Q: What does r2SCAN give for Ag1 As3 O8 (C2/m, #12)?
A: The electron effective mass along b is 0.33 m_e, the electron effective mass along a direction 15° from [10−1] is 0.49 m_e and the electron effective mass along a direction 18° from [101] is 0.64 m_e.

Q: What does r2SCAN+rVV10 give for I1 In1 S1 (P2_1/c, #14)?
A: The electron effective mass along a direction 7° from the reciprocal axis c* is 0.27 m_e, the electron effective mass along b is 0.33 m_e and the effective electron mass at 7° to the a direction is 0.34 m_e.

Q: What does r2SCAN+rVV10 give for Cd1 Mg1 Se2 (P-4m2, #115)?
A: The conduction-band effective mass parallel to the ab plane is 0.17 m_e and the conduction-band effective mass along c is 0.19 m_e.

Task: estimate the r2SCAN+U result for Fe2 O12 Se4 Zn1 (Pc, #7).
Answer: effective mass of electrons along the crystallographic a axis 35 m_e and electron effective mass along b 38 m_e

Q: What does r2SCAN give for B1 Ba1 Na1 S3 (C2/m, #12)?
A: The effective electron mass at 4° to the c direction is 0.90 m_e, the electron effective mass along b is 1.1 m_e and the conduction-band effective mass 4° off the bc-plane normal is 2.9 m_e.

Task: estimate the r2SCAN+rVV10 result for Ag2 Ga1 In1 Te4 (I-4, #82).
Answer: conduction-band effective mass parallel to the ab plane 0.087 m_e and conduction-band effective mass along c 0.082 m_e

Q: What does r2SCAN give for F10 Hg4 Pb1 (I4/m, #87)?
A: The conduction-band effective mass parallel to the ab plane is 1.6 m_e and the conduction-band effective mass along c is 1.1 m_e.

Task: estimate the r2SCAN result for CsZn4P3 (P4/mmm).
Answer: conduction-band effective mass parallel to the ab plane 0.17 m_e and conduction-band effective mass along c 28 m_e

Task: estimate the r2SCAN result for Ba1 La1 Mg1 O6 Ru1 (I-4, #82).
Answer: conduction-band effective mass parallel to the ab plane 2.8 m_e and conduction-band effective mass along c 1.4 m_e

Task: estimate the r2SCAN+rVV10 result for C5H10Cl3MoO2 (P-1, #2).
Answer: electron effective mass along b 4.5 m_e

Q: What does r2SCAN give for B22 H2 Li2 O43 Sr8 (P-1, #2)?
A: The conduction-band effective mass at 7° to the b direction is 0.63 m_e, the effective electron mass at 7° to the a direction is 0.97 m_e and the effective electron mass along c* is 3.6 m_e.

Q: What does r2SCAN+rVV10 give for Ba2 Mn1 S3 (Cmcm, #63)?
A: The effective mass of electrons along the crystallographic a axis is 0.44 m_e, the electron effective mass along b is 0.72 m_e and the conduction-band effective mass along c is 0.79 m_e.

Q: What does r2SCAN give for As1 H1 O5 Sn1 (P-1, #2)?
A: The electron effective mass along a direction 20° from [111] is 0.41 m_e, the electron effective mass along a direction 22° from [1−10] is 0.43 m_e and the electron effective mass along a direction 5° from [11−1] is 0.45 m_e.

Q: What does r2SCAN give for K2 O8 Pb1 Zr3 (R3m, #160)?
A: The conduction-band effective mass parallel to the ab plane is 1.8 m_e and the conduction-band effective mass along c is 2.2 m_e.

Task: estimate the r2SCAN+rVV10 result for C14H10N2NiO4S4 (P-1, #2).
Answer: electron effective mass along a direction 11° from [11−1] 0.62 m_e, electron effective mass along a direction 11° from [1−1−1] 1.8 m_e and electron effective mass along a direction 14° from [1−11] 7.5 m_e

Task: estimate the r2SCAN result for Na3Mg2NpS6 (C2/m).
Answer: effective mass of electrons along the crystallographic a axis 2.9 m_e and electron effective mass along b 10 m_e

Q: What does r2SCAN+rVV10 give for Li2Tl3InBr6 (C2/m)?
A: The effective electron mass at 6° to the c direction is 0.43 m_e, the electron effective mass along b is 0.48 m_e and the conduction-band effective mass 6° off the bc-plane normal is 0.56 m_e.

Q: What does r2SCAN+rVV10 give for BaAgAs (P-6m2)?
A: The conduction-band effective mass parallel to the ab plane is 0.048 m_e and the conduction-band effective mass along c is 0.35 m_e.

Q: What does r2SCAN give for Ca1 O4 Te1 (I4_1/a, #88)?
A: The conduction-band effective mass parallel to the ab plane is 0.48 m_e and the conduction-band effective mass along c is 0.51 m_e.

Q: What does r2SCAN+U give for Ca3 Fe2 Ga2 O10 (Pc, #7)?
A: The effective electron mass along c* is 0.40 m_e, the electron effective mass along b is 2.2 m_e and the effective mass of electrons along the crystallographic a axis is 3.6 m_e.

Task: estimate the r2SCAN result for Bi1 Ca2 O6 Rb3 (C2/m, #12).
Answer: effective electron mass at 15° to the a direction 0.53 m_e, electron effective mass along b 0.60 m_e and electron effective mass along a direction 15° from the reciprocal axis c* 0.69 m_e

Q: What does r2SCAN give for BiScO4 (Cmmm)?
A: The effective mass of electrons along the crystallographic a axis is 0.22 m_e, the conduction-band effective mass along c is 0.31 m_e and the electron effective mass along b is 0.32 m_e.

Q: What does r2SCAN+rVV10 give for Cs2 S3 Te1 (P2_1/c, #14)?
A: The electron effective mass along b is 1.9 m_e, the conduction-band effective mass 19° off the bc-plane normal is 3.3 m_e and the effective electron mass at 19° to the c direction is 9.0 m_e.

Task: estimate the r2SCAN result for Mn2 Na3 S6 Ta1 (C2/m, #12).
Answer: effective mass of electrons along the crystallographic a axis 0.72 m_e, electron effective mass along b 0.84 m_e and effective electron mass along c* 4.1 m_e

Task: estimate the r2SCAN+U+rVV10 result for Cl6 Cr1 Mn1 (C2, #5).
Answer: electron effective mass along a direction 11° from the reciprocal axis c* 9.3 m_e and electron effective mass along b 9.6 m_e

Q: What does r2SCAN give for Rb2Li2GeO4 (P-1)?
A: The effective electron mass at 18° to the c direction is 0.42 m_e, the conduction-band effective mass 24° off the bc-plane normal is 0.44 m_e and the electron effective mass along a direction 21° from [1−10] is 0.47 m_e.

Q: What does r2SCAN+U+rVV10 give for Br8 Cr1 Cs3 Tl3 (C2/m, #12)?
A: The conduction-band effective mass along c is 1.7 m_e, the effective electron mass along a* is 17 m_e and the electron effective mass along b is 25 m_e.

Q: What does r2SCAN+U give for ZnNiGeO4 (Cmcm)?
A: The conduction-band effective mass along c is 0.27 m_e, the electron effective mass along b is 0.31 m_e and the effective mass of electrons along the crystallographic a axis is 0.34 m_e.

Q: What does r2SCAN+rVV10 give for RaPa2S6 (P-31m)?
A: The conduction-band effective mass parallel to the ab plane is 7.0 m_e and the conduction-band effective mass along c is 10 m_e.

Task: estimate the r2SCAN result for F1 O4 Th1 V1 (C2/m, #12).
Answer: effective mass of electrons along the crystallographic a axis 1.8 m_e, electron effective mass along b 2.2 m_e and effective electron mass along c* 2.9 m_e

Q: What does r2SCAN+U give for O30 Ti19 (P1, #1)?
A: The conduction-band effective mass 11° off the bc-plane normal is 20 m_e and the conduction-band effective mass at 11° to the b direction is 30 m_e.

Q: What does r2SCAN+rVV10 give for Br1 H1 Pb1 S1 (C2/m, #12)?
A: The electron effective mass along a direction 5° from [10−1] is 0.38 m_e, the electron effective mass along b is 0.40 m_e and the electron effective mass along a direction 21° from the reciprocal axis c* is 2.6 m_e.